Nb4C3N (space group Pm-3m)
functional: PBE
remark: doubtful
energy of mixing ΔE_mix (reference states: NbC and NbN, both in space group Fm-3m): -17.15 meV atom⁻¹